DFT results

With DFT-r2SCAN, we obtain for Sb segregated at the Σ5 (210)[001] symmetric tilt grain boundary in fcc Cu (substituting for Cu 2.6 Å from the boundary plane, one solute atom per 0.86 nm²) (remark: this method missed its lab check) a segregation energy from a substitutional site in bulk Cu (negative if bound) of -0.15 eV.

With DFT-r2SCAN, we obtain for W at the Cu(111)/β-Si3N4(0001) coincidence interface (substituting on the most compressed Cu site, one solute atom per 0.50 nm², matched at 9:1 surface cells, rotated by 0°, Si3N4 strained by -0.3% and -0.3%) (remark: not checked against measurements; an idealized interface, with no sites tried inside the Si3N4) a segregation energy from a substitutional site in bulk Cu (negative if bound) of 0.08 eV.

With DFT-r2SCAN, we obtain for Sn at the Cu(111)/TaN(0001) coincidence interface with N-terminated WC-type TaN (substituting for Cu 2.9 Å from the interface plane, one solute atom per 0.66 nm², matched at 4:3 surface cells, rotated by 30°, TaN strained by -0.6% and -0.6%) (remark: not checked against measurements; an idealized interface, with no sites tried inside the TaN) a segregation energy from a substitutional site in bulk Cu (negative if bound) of 0.11 eV.